| Formula | Space group | Case | Method | Remark | Result | experiment |
|---|---|---|---|---|---|---|
| MoReSe4 | Cm | sheet, 2 layers | rSCAN | - | D(E) averaged from about 0.2 eV below to about 0.2 eV above EF 0.411 states/eV per atom | - |
| ordered InSe0.5S0.5 | P3m1 | nanosheet, 4-layer stack | r2SCAN+D4 | doubtful | E_vac − E_CBM 4.55 eV | - |
| NbMoCN | P3m1 | Sb-for-Mo substitution (Sb_Mo), Sb doping level: 25% | DFT (PBE) | - | D(E) averaged from about 0.4 eV below to about 0.4 eV above EF 0.451 states/eV per atom | - |
| CsCl-type CsI | Pm-3m | (110) surface, 15.9 Å film | PBE+D3(BJ) | - | ionization potential 4.92 eV | CsI (Pm-3m): ionisation energy = 6.4 eV (photoemission threshold) |
| Na3Au | Fm-3m | - | DFT (PBEsol) | - | ΔEf -0.13 eV/atom | - |
| NbVO5(010) surface | Cm | film thickness 5.6 Å | DFT (PBEsol) | - | calculated direct gap Eg,dir 1.823 eV | - |
| TaNbAsP(010) surface | Pc | film thickness 9.6 Å | DFT (r2SCAN) | - | ionization potential 4.20 eV | - |
| GaAlPSb(11-20) surface | P3m1 | film thickness 8.2 Å | DFT (PBEsol) | - | surface energy σ 0.46 J m-2 | - |
| HfSn4S10 | P-3m1 | Sb-for-S substitution (Sb_S) (site 3 of 5), Sb doping level: 3.33% | PBE+D3(BJ) | - | cell parameter a 3.659 Å; unit-cell edge length c 29.17 Å; average nearest-neighbor distance at the 3-coordinate dopant site 2.922 Å; change in cell volume per atom 1.005 % | - |
| chalcopyrite CdSiAs2 | - | - | DFT (r2SCAN) | - | volume 23.9 A^3/atom | - |
| SnSTe | F-43m | - | DFT (PBEsol) | - | D(E) averaged from about 0.4 eV below to about 0.4 eV above EF 0.329 states/eV per atom | - |
| ordered Zr0.5Ti0.5O2 | Pmma | - | DFT (r2SCAN) | - | cell parameter a 3.906 Å; unit cell dimension b 3.892 Å; unit-cell edge length c 10.19 Å; mass density 4.353 g/cm³; mean NN distance 1.988 Å; minimum nearest-neighbour distance 1.943 Å | Zr0.5Ti0.5O2 (orthorhombic, Pbcn): density = 5.15 g/cm³ (theoretical density from unit cell) |